Simulation summary

r²SCAN run on ordered ZnGa0.25Al1.75 (P3m1) finished: resistivity ρ at 300 K = 5 μΩ·cm
r²SCAN run on CaBeSi (P63/mmc) finished: resistivity ρ at 300 K = 68 μΩ·cm